Crystal & Symmetry & Case & Functional & Remark & Result \\
\hline
charge-compensated Mg-doped tetragonal HfO$_2$ (P42/nmc) with Mg on 6.25% of cation sites and vacancies on 3.12% of O sites & - & epitaxially strained to the (001) plane of the polar phase at 0% biaxial strain, in its own lowest-energy orientation, single Hf$_{30}$Mg$_2$O$_{62}$ SQS & r²SCAN+rVV10 & not checked against measurements; the tetragonal cell is distorted, and is tetragonal only on average & mean optical permittivity 4.60 \\
bare (110) face of tungsten & - & reaction HfCl4 → HfCl3* + Cl* at a full inhibitor layer of 1-hexyne (bound by BuCCH → C6H9* + ½ H2; 5.4 per nm²), slab cell with a surface area of 1.48 nm² & r²SCAN+rVV10 & the inhibitors move aside, over an unknown barrier & reacting Hf-Cl distance at the transition state 2.93 Å; reacting Hf-W distance at the transition state 3.36 Å; reacting Cl-W distance at the transition state 2.77 Å \\
electron-induced loss of a singly charged fluorine cation from gas-phase TiF$_4$(OH$_2$) leaving neutral TiF$_3$(OH$_2$) and 2 free electrons & - & - & r²SCAN-D4//ωB97X-D3(BJ) & not checked against measurements & thermochemical threshold energy at 0 K 23.42 eV \\
reaction Ni(CH2CHCH2)(Cp)* → Ni(CH2CHCH2)* + (Cp)* on Al/Ni-terminated NiAl(110) & - & - & optB88-vdW//rev-vdW-DF2 & this method puts whole depositions too far uphill & reaction energy (each species adsorbed separately) -0.70 eV \\
elementary step AlH(CH$_3$)$_2$* → Al(CH$_3$)$_2$* + H* on the Al-terminated (110) surface of γ-TiAl & - & - & r²SCAN+rVV10//rev-vdW-DF2 & this method puts whole depositions too far uphill; the slab's lower magnetic state isn't used & reaction energy (each species adsorbed separately) -0.19 eV \\
transjordanite (dinickel phosphide) & - & - & r²SCAN+rVV10//rev-vdW-DF2 & not checked against measurements & harmonic free energy of formation at 200 °C (from solid Ni and black phosphorus) -0.517 eV/atom; harmonic free energy of formation at 300 °C (from solid Ni and black phosphorus) -0.519 eV/atom; harmonic free energy of formation at 400 °C (from solid Ni and black phosphorus) -0.522 eV/atom \\
ZnInGaO4 & R3m & La on In's site, ordered model, neutral, 1e20 defects/cm³, averaged over directions & PBEsol (partly with r²SCAN force constants) + T-matrix and Boltzmann transport & the same calculation in r2SCAN missed its lab check; the real, disordered material conducts heat much less well; probably a little high, from the phonon mesh & reduction of the lattice thermal conductivity at 300 K 12 %; added thermal resistivity at 300 K 5.9 m K/kW \\
amorphous Si$_3$N$_4$ with surface densities of 4.3 NH$_2$ and 4.3 NH per nm² & - & reaction AlH3(NMe3) → AlH3* + NMe3 (AlH3(NMe3) = trihydrido(trimethylamine)aluminium), supercell area 1.16 nm², p$_{gas}$ = 10 Pa & transition-state theory on optB88-vdW//r²SCAN+rVV10 & r2SCAN+rVV10 missed its lab check on sticking probabilities; its edge-sharing tetrahedra may be unusually reactive; one patch of a glass that a learned potential made; the saddle may be that of another motion; the slab has a lower form & Arrhenius activation energy of the reaction from the adsorbed state (250 °C) 0.35 eV; log10 of the rate constant of the reaction from the adsorbed state in s⁻¹ (250 °C) 10.4; log10 of the reverse rate constant in s⁻¹ (250 °C) 10.1; log10 of the reaction probability per collision (250 °C) 0.0 \\
amorphous In-Ga-Zn oxide (In:Ga:Zn = 1:1:2) & - & O atom (bonded to 1 In, 2 Ga and 1 Zn at 1.85 to 2.31 Å), defect-free, quenched sample 3 & r²SCAN with semicore states & such values missed their lab check; a learned potential made the glass & quadrupole coupling C_Q of ¹⁷O 3.29 MHz \\
gas-phase dissociation SiF3(OMe) → SiF2(OMe) + F & - & - & B2GP-PLYP-D3(BJ)//ωB97X-D3(BJ) & not checked against measurements & bond dissociation energy at 0 K 6.97 eV \\
Mo(110), with half a layer of O in threefold hollows (2×1) & - & C atom (bonded to 3 H and C; 2.5 Å above the adsorbate-free surface's top heavy atom; one of 2 alike) of intact adsorbed AlEt3, coverage 0.89 per nm² & r²SCAN ΔSCF on r²SCAN+rVV10 geometries & its lab check passed, but had no case like this; at best metastable, as a reacted form is lower & core-level C 1s binding energy (from the Fermi level, calibrated to one measured line) 284.22 eV \\
β-carborundum & - & Ti replacing C (TiC), under the most favourable growth conditions for the dopant, Δμ_Ti = -1.56 eV and Δμ_C = -0.54 eV relative to the elemental phases & r²SCAN with HSE06 band edges & a lower state may be missing; not checked against measurements & formation energy with Fermi level at valence band top (charge +1) 6.42 eV; formation energy with Fermi level at valence band top (charge 0) 8.48 eV \\